DFT results

Within BLYP, a substitutional Ca impurity at the La site (Ca_La) in SrLaCu₂Sb₂ (P3̄m1) (sublattice concentration 1/4) (remark: doubtful: it includes the strain energy of another functional's geometry) is found to have a substitution energy of 0.20 eV.

Within BEEF-vdW, a substitutional Ti impurity at the Ca site (Ti_Ca) (next to 6 As and 6 Cu) in Ca₃Cu₂Ni₂As₄ (P3̄m1) (sublattice concentration 1/9) (remark: doubtful: it includes the strain energy of another functional's geometry) is found to have a substitution energy of 2.13 eV.

Li substituting for Ga in Ca2GaAl2 (C2/m) (1 in 6) was studied in r2SCAN+rVV10, where its substitution energy equals 1.35 eV.

Within HSE06, a substitutional Ti impurity at the Mn site (Ti_Mn) in V₆MnIn (Pm3̄) (sublattice concentration 1/4) is found to have a substitution energy of -1.38 eV.

A substitutional As impurity at the Se site (As_Se) (site 5 of 5) in Zr₂Sn₃S₅Se₅ (P3m1) (sublattice concentration 1/15) was studied in PET-OMat-S+D3(BJ) (machine-learned potential), where its substitution energy equals 2.14 eV.

A substitutional Bi impurity at the Se site (Bi_Se) (site 2 of 3) in HfPt₂S₃Se₃ (P3m1) (sublattice concentration 1/12) was studied in LDA (remark: doubtful: it includes the strain energy of another functional's geometry), where its substitution energy equals 2.31 eV.

A substitutional Mo impurity at the Ta site (Mo_Ta) in ZrTaIr₂Si₂ (P2₁/m) (sublattice concentration 1/4) was studied in r2SCAN, where its substitution energy equals 0.76 eV.

Within AM05, a substitutional Sb impurity at the Sn site (Sb_Sn) (next to 3 Ni and 3 Pd) in PdAuNiSn₂ (P3m1) (sublattice concentration 1/12) (remark: doubtful: it includes the strain energy of another functional's geometry) is found to have a substitution energy of 0.41 eV.

Within r2SCAN, a substitutional Cd impurity at the Ga site (Cd_Ga) (next to 4 As) in ordered GaAs₀.₈Sb₀.₂ (I4̄) (sublattice concentration 1/20) (remark: doubtful) is found to have a substitution energy of 0.93 eV.

Within r2SCAN+SOC, a substitutional Na impurity at the Sr site (Na_Sr) in ordered Sr₀.₁₂₅Ca₀.₈₇₅ (Fm3̄m) (sublattice concentration 1/4) is found to have a substitution energy of 0.17 eV.

A substitutional Cd impurity at the Ga site (Cd_Ga) in BaZn₃Ga₄ (P4/mmm) (sublattice concentration 1/16) was studied in LDA (remark: doubtful: it includes the strain energy of another functional's geometry), where its substitution energy equals 0.41 eV.

Within SCAN+rVV10, a substitutional Pb impurity at the Ag site (Pb_Ag) in BeAg₂SnTe₄ (I4̄2m) (sublattice concentration 1/8) (remark: doubtful: it includes the strain energy of another functional's geometry) is found to have a substitution energy of 0.58 eV.

A substitutional Ge impurity at the In site (Ge_In) (site 2 of 2) in Pd₁₂AuIn₃ (P4/mmm) (sublattice concentration 1/6) was studied in optB88-vdW (remark: doubtful: it includes the strain energy of another functional's geometry), where its substitution energy equals 0.62 eV.

A substitutional O impurity at the F site (O_F) (next to 2 Co) in Ag₂CoAlF₇ weberite (sublattice concentration 1/28) was studied in r2SCAN (remark: doubtful: the cell isn't fully relaxed), where its substitution energy equals 1.98 eV.

A substitutional Cl impurity at the N site (Cl_N) in SiN₂ (Pa3̄) (sublattice concentration 1/16) was studied in r2SCAN, where its substitution energy equals 7.22 eV.

Within r2SCAN, a substitutional Au impurity at the Pd site (Au_Pd) in BaPdCuGa₂ (Cmme) (sublattice concentration 1/6) is found to have a substitution energy of 0.39 eV.